| crystal | space group | system | experiment | theory | remark | result |
|---|---|---|---|---|---|---|
| trigonal niobium digermanide | P3212 | Bi substitutional on Ge, 1 in 18 | - | AM05 | doubtful: it includes the strain energy of another functional's geometry | substitution energy 1.89 eV |
| orthorhombic zinc oxide | Pnma | (001) facet, 5.2 Å film | ZnO (P63mc): electron affinity 4.3 eV | r2SCAN+D3(BJ) | - | conduction band minimum below the vacuum level 3.56 eV |
| tetragonal NiSc2La | P4/mmm | (110) facet, 6.9 Å film | - | HSE06 | - | calculated band gap 0.00 eV |
| VPO5 | P4/nmm | sheet, 1 layer | - | HSE06+D3 | - | IP 8.84 eV |
| trigonal Al2Co8MoNb | P3m1 | neutral Mo antisite on the Al site (next to 3 Al, 12 Co and 1 Mo), 36-atom cell, from the pure elements | - | r2SCAN | - | E_f 0.55 eV |
| monoclinic Bi3SbS8 | Cm | - | - | r2SCAN+D3(BJ) | - | mean atomic volume 23.9 Å^3/atom |
| rhombohedral WMn3O6 | R3 | - | - | r2SCAN | - | calculated largest energy gap near the Fermi level 1.531 eV; calculated ε(lowest unoccupied) − ε(highest occupied) 1.531 eV |
| tetragonal Al2Ga5Sb7 | I-4m2 | - | - | RS-DDH | - | calculated largest energy gap near the Fermi level 0.764 eV; calculated ε(lowest unoccupied) − ε(highest occupied) 0.764 eV |